DFT results

Calculations on CH3C(O)2CHC(C)O adsorbed on the Ru(10-11) surface with r2SCAN+rVV10//rev-vdW-DF2 (remark: the same calculation in rev-vdW-DF2 missed its lab check) yield a formation energy w.r.t. CH4(g) + H2O(g) + H2(g) of 4.74 eV.